DFT results

DFT-r2SCAN run on Si in No. 227, substitutional Nb on the Si site at the interstitial-type Frank partial dislocation, Burgers vector 1/3⟨111⟩, line along ⟨110⟩, fault plane (111), core structure: 5/7 ring, with every atom fourfold, one defect per 15.4 Å of line finished: distance from Nb to its nearest atom (in the bulk, charge 0) = 2.51 Å, Löwdin charge of Nb (in the bulk, charge 0) = 0.60 e, Hirshfeld moment of Nb (in the bulk, charge 0) = 0.73 μB, relaxation volume (in the bulk, charge 0) = 10.0 Å³